Calculated properties

Q: What does PBEsol give for Cd2Hg3STe4 (space group R3m, rhombohedral)?
A: The average volume per atom is 32.4 Å3/atom.

Task: estimate the r2SCAN result for B2 ScRu (space group Pm-3m, cubic).
Answer: ν (Hill average) 0.330, longitudinal sound speed in the polycrystalline material 5.573 km/s, aggregate shear-wave velocity V_S 2.810 km/s and Debye temperature derived from elastic moduli 369.4 K